transition state for diffusion of N into the Mo/Si-terminated tetragonal MoSi2(110) surface, adsorbed nitrogen at 5.6 atoms per nm² (3 per cell), only the most loosely bound atom going subsurface, between its most favorable sites on the surface and at most 2.15 Å below it by rev-vdW-DF2 (remark: the saddle leads to a state with another adatom moved) -> height of N above the clean surface's top atoms 0.94 Å, distance from N to the nearest Si 1.69 Å, distance from N to the nearest Mo 2.20 Å, distance from N to the nearest other N of the layer 2.64 Å, Bader charge of N -1.91 e